Computed values

[PET-MAD-S 1.6 (machine-learned potential)] HfAuIn (space group F-43m): speed of sound (longitudinal, polycrystalline) = 3.741 km/s, polycrystalline transverse sound velocity = 1.819 km/s, Debye temperature ΘD from the average sound velocity = 216.9 K